Simulation summary

crystal  symmetry  system  theory  remark  result
(101)-oriented α-cristobalite SiO2 with a single-silanol surface concentration of 4.9 × 10¹⁴ cm⁻²  -  N atom (in a molecule with no bond to the surface; bonded to H, N and C; accepting an H bond from O, donating an H bond to O) of intact adsorbed MeNHNH2, coverage 0.61 × 10¹⁴ cm⁻²  r²SCAN+rVV10  -  bond length N-H 1.02 Å; bond length N-N 1.43 Å; bond length N-C 1.46 Å; hydrogen-bond length from H to its acceptor (accepted from O) 1.69 Å; hydrogen-bond length from H to its acceptor (donated to O) 2.05 Å; height above the adsorbate-free surface's top heavy atom 1.2 Å
Mo(N(CH3)2)4(ads) → Mo(CH3NCH2)(N(CH3)2)3(ads) + H(ads) on the Mo(110) surface precovered with 9.1 CO per nm²  -  lateral cell area: 1.75 nm²  rev-vdW-DF2  -  C-H distance in the transition state (breaking bond) 1.66 Å; magnitude of the transition state's imaginary frequency (rigid slab) 628 cm-1; net Bader charge on the adsorbate in the transition state 1.19 e; zero-point correction to the forward barrier -0.14 eV
amorphous indium gallium zinc oxide with an atomic ratio of In:Ga:Zn = 10:1:1  -  O atom (bonded to 2 In, 1 Ga and 1 Zn; to 1 In, 1 Ga and 1 Zn without the defect; 2.48 Å from the defect) at interstitial H (charge -1; as H on metal; nearest metals Zn at 1.9 Å, Ga at 2.0 Å, In at 2.1 Å, In at 3.1 Å and In at 3.1 Å)  r2SCAN  not checked against measurements; a learned potential made the glass; usually not the lowest form at this charge; without the cell's charged background, about 0.2 eV higher per unit of positive charge; with the core hole its sign may differ  initial-state O 1s binding-energy shift (relative to its element's mean in the defect-free film) -0.02 eV; initial-state O 1s binding-energy shift (relative to the same atom without the defect) -0.18 eV
surface-hydroxylated m-ZrO2(-111) (4.5 OH_br/nm²)  -  surface O atom (bonded to 3 Zr, and to S of the adsorbate; 0.7 Å below the adsorbate-free surface's top heavy atom) beside reacted SOCl2 (split into OS (on O and Zr), HCl (with H from the slab, on Zr) and Cl (on Zr)), coverage 0.75 × 10¹⁴ cm⁻²  PBEsol ΔSCF on r²SCAN+rVV10 geometries  its lab check passed, but had no case like this; other products may be lower  core-level O 1s binding energy (from the vacuum level of the adsorbate-free surface, calibrated to one measured line) 536.70 eV; core-level O 1s binding-energy shift (relative to the substrate's own line) 1.87 eV
anatase TiO2  I41/amd, No. 141  Cr at the Ti position (Cr_Ti), charge -1, spin 3/2, about D2d symmetry, nucleus: Ti with 6 O at 1.90 to 2.01 Å, 3.01 Å from the atom with the most spin, mean of 4 alike  DD-PBE0 on HSE06 geometries  hardly checked against measurements for such a metal  isotropic ⁴⁷Ti hyperfine coupling a -1.10 MHz; axial ⁴⁷Ti hyperfine coupling b (A∥ = a + 2b) -0.18 MHz
third intermediate in the aqueous cleavage of the Si-O bond of Si(NH2)3-OSiH3 (a cluster model of silicon oxynitride) by H2F3⁻  -  3 further explicit waters, etchant at 1 mol/L, associative path; at this point: adduct  ωB97M-V/SMD//B3LYP-D4  -  Si-O Wiberg bond order (bond to the leaving group) 0.54; intrinsic atomic orbital charge on the central Si 1.79 e; intrinsic atomic orbital charge on the leaving O -1.02 e; Si-F Wiberg bond order (new bond) 0.46
one H2 molecule on free-standing monolayer 1H-MoS2 with a vacancy of one Mo and all its six S neighbours  -  -  HSE06-D3(BJ) on r²SCAN+rVV10 geometries  r2SCAN+rVV10 missed its lab check on the few such cases measured; the empty opening is metastable; the gas bonds to the opening on its way, and may stay there; the molecule splits and forms again on the way; the molecule can also react with the sheet; partly strain, at r2SCAN+rVV10's lattice constant  energy relative to the free gas (at the transition state for passing through) 0.026 eV; barrier to pass through the sheet from its physisorption well 0.116 eV
intermediate of the gas-phase protolysis PtH(CH3)(cod) + H2 → PtH2(cod) + CH4  -  singlet, whose only reacting bonds are the old Pt-C and the new Pt-H; cod: 1,5-cyclooctadiene  PBE0-D3(BJ)//ωB97X-D3(BJ)  not checked against measurements  enthalpy at 298 K relative to the separated reactants 32.3 kJ/mol
the reaction Ti(N(CH3)2)3(Cp)* → Ti(CH3NCH2)(N(CH3)2)2(Cp)* + H* on Si-terminated C54-TiSi2(111) precovered with 8.8 Si per nm²  -  1.82 nm² cell  harmonic transition-state theory on rev-vdW-DF2  this method missed its lab check on clean surfaces' barriers; the barrier may be too high, as the path starts above the reactants' lowest state; the search may have missed a lower arrangement of the layer; may be too fast, as any rise to the separated fragments isn't counted  log10 of the forward rate constant in s⁻¹ (200 °C) 4.2; log10 of the forward rate constant in s⁻¹ (300 °C) 5.9; log10 of the forward rate constant in s⁻¹ (400 °C) 7.1; log10 of the reaction probability per collision from the gas (300 °C) -2.6
a-InGaO (In:Ga = 2:1)  -  O atom (bonded to 3 In and 1 Ga; 3.24 Å from the defect) at interstitial H (charge -1; as a hydroxyl; nearest metals Ga at 2.3 Å, Ga at 2.4 Å, In at 2.6 Å, In at 2.8 Å and Ga at 3.0 Å)  r2SCAN  not checked against measurements; a learned potential made the glass; it may ionize in a larger cell; metals trap two of the electrons, and in HSE06 such forms are almost never as stable as charge +1; includes a lasting rearrangement of the glass; without the cell's charged background, about 0.2 eV higher per unit of positive charge; with the core hole its sign may differ  initial-state O 1s binding-energy shift (relative to its element's mean in the defect-free film) 0.15 eV; initial-state O 1s binding-energy shift (relative to the same atom without the defect) 0.08 eV
Ga3AlP4  P-43m, No. 215  Be at the Ga position (Be_Ga), ordered alloy  HSE06  not checked against measurements  highest stable charge 0.00 e; lowest stable charge -1 e
clean β-Ga2O3(010) slab  -  ordered monolayer of the thiol C18H38S (R-SH → RS* + H*, R = octadecyl, H* on a surface anion), 1.46 × 10¹⁴ molecules/cm², 1 per cell  r²SCAN+rVV10 on rev-vdW-DF2 geometries  not checked against measurements; the uncoated surface has a lower, rebuilt form; includes a rearrangement of the surface  reaction energy per molecule (from the uncoated surface and the gas, negative if favourable) -4.36 eV
Ru  P63/mmc, No. 194  solute Co on the (0001) surface, close-packed B step with a triangular microfacet, on unreconstructed stepped (01-19) with terraces averaging 10.5 Å wide between alternating A- and B-type steps, one Co atom every 8.1 Å along the step direction, adsorbed in a terrace fcc hollow  PBEsol  not checked against measurements; on a coarse k-mesh  energy above its best site as an adatom on the terrace 0.26 eV
gaseous Nb(O)Et3  -  name: triethyloxoniobium  r²SCAN-D4//ωB97X-D3(BJ)  not checked against measurements  vertical ionization energy 8.70 eV; adiabatic ionization energy (the cation is rearranged) 7.66 eV; vertical electron affinity 0.10 eV; adiabatic electron affinity 0.51 eV; anion vertical detachment energy 0.94 eV
intermediate minimum on the potential energy surface for the gas-phase ligand exchange Nb(CH3)Cl4 + Al(CH3)3 → Nb(CH3)2Cl3 + Al(CH3)2Cl  -  singlet spin state, old bonds retained alongside the new  ωB97X-D3(BJ)  -  entropy at 298 K and 1 bar relative to the separated reactants -195.6 J/(mol K); Nb-H distance (additional bond between the two reactants) 2.24 Å; Nb-H Mayer bond order (additional bond between the two reactants) 0.14; total Hirshfeld charge on the first reactant's atoms 0.04 e
a single Os adatom on Cu(100)  -  -  transition-state theory on PBEsol with r²SCAN+rVV10's prefactor  the same calculation in r2SCAN+rVV10 missed its lab check on barriers; the prefactor is assumed, and may be tenfold off  rate per path of exchange with a surface atom (25 °C) 300 s⁻¹; rate per path of exchange with a surface atom (100 °C) 31000 s⁻¹; rate per path of exchange with a surface atom (250 °C) 6.2e+06 s⁻¹; rate per path of exchange with a surface atom (400 °C) 1.2e+08 s⁻¹
pristine Ta(110) surface  -  reaction SiH4 → SiH3* + H* (dissociative adsorption), lateral cell area of 1.23 nm²  r²SCAN+rVV10  other bonds change too  zero-point correction to the reaction energy (from the separated reactants to the product) -0.05 eV
fluorinated α-Al2O3(0001), with 15.3 bridging F per nm²  -  recoil ejection of O from the surface, kick 25° from the outward normal at a random open azimuth to the O atom, which has 4 O-Al bonds to the surface and lies 2.07 Å below the highest atom, 1.37 nm² cell at 0 K, one trajectory after a recoil of 20.51 eV  r²SCAN molecular dynamics  -  gain in potential energy (at 67.84 fs) 16.79 eV; gain in potential energy (at 85.84 fs) 16.46 eV; gain in potential energy (at 103.58 fs) 15.67 eV
F/Si(110) at a coverage of one F on every top-layer Si atom  -  etch step (*Si)(*SiF)SiF2 + F2(g) → (*SiF)SiF3 + *SiF (F2 breaking the Si-Si back bond; once the site has reacted with 1 F2), 1.25 nm² slab model  HSE06-D3(BJ)//r²SCAN+rVV10  its k-points omit Γ, so the gap may be too wide  calculated gap of the thin slab with its surface states (before the step) 2.45 eV; highest occupied level of the slab (before the step, relative to vacuum) -7.45 eV; lowest unoccupied level of the slab (before the step, relative to vacuum) -4.99 eV; calculated gap of the thin slab with its surface states (after the step, with any gaseous product gone) 2.45 eV; highest occupied level of the slab (after the step, with any gaseous product gone, relative to vacuum) -7.57 eV; lowest unoccupied level of the slab (after the step, with any gaseous product gone, relative to vacuum) -5.12 eV
cubic BAs  F-43m, No. 216  C-C pair (C_As–C_As), charge 0, Cs symmetry, atom: the defect's C with the longer distance to its nearest B, with 3 B as neighbours  r2SCAN  the structure may be metastable in r2SCAN; a nearby empty level may soften the modes too much; further local modes may be missing  on-site force constant (stiffest axis, with all other atoms held) 23.8 eV/Å²; on-site force constant (middle axis, with all other atoms held) 23.2 eV/Å²; on-site force constant (softest axis, with all other atoms held) 12.8 eV/Å²
a Ga vacancy near the interface of pseudomorphic Al0.25Ga0.75N on GaN(0001)  -  4.2 Å into the GaN from interface 2, the N face, (000-1), of GaN against Al0.25Ga0.75N, at a site bonded to 4 N  HSE06  one site in one model; the defect moves or rebonds away from this site; this method missed its lab check  isotropic N-14 hyperfine coupling of the atom with the most spin (charge state +2) 66.9 MHz
interstitial H in amorphous In-Hf oxide (In:Hf = 5:1)  -  155-atom sample no. 4, Fermi level at the conduction band minimum, against ½H2  HSE06 (relaxed in HSE06)  a learned potential made the glass; not checked against measurements; includes a lasting rearrangement of the glass  formation energy at the most stable site (charge -1, as a hydroxyl beside two trapped electrons) -0.82 eV
amorphous InGaZnO4 of low density (5.24 g/cm³)  -  O atom (neighbours Ga at 1.81 Å (which has 4 O), Zn at 2.01 Å (4 O), In at 2.08 Å (5 O)), defect-free, quenched sample 8, 1 eV broadening, energy scale calibrated to ZnO's measured peak  r²SCAN with half a core hole  not checked against measurements; a learned potential made the glass  peak cross-section of the O K-edge absorption (1st of 5 peaks) 1.05 Mb; peak cross-section of the O K-edge absorption (2nd of 5 peaks) 0.90 Mb; peak cross-section of the O K-edge absorption (3rd of 5 peaks) 0.90 Mb; peak cross-section of the O K-edge absorption (4th of 5 peaks) 0.64 Mb; peak cross-section of the O K-edge absorption (5th of 5 peaks) 0.48 Mb
(Sr, Hf)-codoped w-AlN with Sr on 4.17% and Hf on 4.17% of cation sites  -  unstressed, disorder represented by a single Al44Sr2Hf2N48 quasirandom cell  HSE06 on r²SCAN+rVV10 geometries  this method missed its lab check  calculated band gap (counting any defect levels) 4.52 eV
cluster of 5 Pd atoms on Ag(111)  -  unreacted with the surface  PBEsol  the same calculation in r2SCAN+rVV10 missed its lab check; rests on an intact structure that is metastable against reacting with the surface  energy of the heaped or upright form less the flat-lying form 0.77 eV
ferroelectric orthorhombic HfO2  -  W at the Hf position (W_Hf), charge -3, spin 1/2, about C1 symmetry, nucleus: Hf with 7 O at 2.03 to 2.28 Å, 3.04 Å from the atom with the most spin  HSE06  hardly checked against measurements for such a metal; the electron may be partly the host's own; the isotropic part lacks core polarization  principal ¹⁷⁷Hf hyperfine value (smallest in size) -9.75 MHz; principal ¹⁷⁷Hf hyperfine value (middle in size) -12.2 MHz; principal ¹⁷⁷Hf hyperfine value (largest in size) -12.5 MHz
Zn replacing Si near the interface of an amorphous SiO2 layer on amorphous InGaZnO4  -  0.5 Å from interface 2 in a-SiO2, coordinated by 4 O  HISS  one site in one model; includes a wider rearrangement of the stack; not converged with the cell's size; the same calculation in HSE06 missed its lab check  transition level above valence band of amorphous InGaZnO4 (-1/-2) 2.01 eV
CoSi2  Fm-3m  randomly placed Zn atoms on Co sites, 2.9 per 100 lattice sites, or 9% of the Co sites, atoms at rest, averaged over directions  r²SCAN + Kubo-Greenwood on PBEsol geometries  the extrapolation to zero broadening is over 20% unsure  residual resistivity 7.8 μΩ cm; residual resistivity per defect concentration 2.7 μΩ cm per % of sites
a single Ta adatom on Os(0001)  -  -  r²SCAN+rVV10  this method missed its lab check on barriers  hopping diffusion barrier in the easiest direction 0.597 eV
CoAl  Pm-3m, No. 221  uniaxial strain ⊥ (111), zero transverse strain  r2SCAN  run without spin, though a magnetic state lies lower at the highest stress  stiffness of the softest long-wavelength acoustic wave (at 21% tensile strain) 17.0 GPa
homogeneous gas-phase protolytic reaction between SiHCl2I and HI producing SiCl2I2 and H2  -  -  ωB97M-V//ωB97X-D3(BJ)  this method missed its lab check on activation energies  activation enthalpy at 298 K (from separated reactants, singlet path) 183.7 kJ/mol
a shorted capacitor of polar (Pca21) ZrO2 (001) between W(110) electrodes  -  8 cation planes thick, bcc W strained to fit the film, abrupt single-domain model, polarization counted from cubic fluorite, with 1/2 O removed for each outermost cation at its top interface, at the top electrode  LDA on r²SCAN+rVV10 geometries  the same calculation in r2SCAN+rVV10 missed its lab check; includes any change in the interface's bonding  change in the electron barrier on polarization switching (pointing away from the electrode minus toward it) 0.03 eV